When a Ga atom (bonded to 5 O at 1.84 to 2.11 Å) in a-InGaZnO4 cooled at a rate of 270 × 10¹² K/s (defect-free, melt-quenched sample 6) is calculated with r2SCAN with semicore states (remark: such values missed their lab check; a learned potential made the glass; the sign means little, as η is near 1), the quadrupole coupling C_Q of ⁷¹Ga is 15.9 MHz.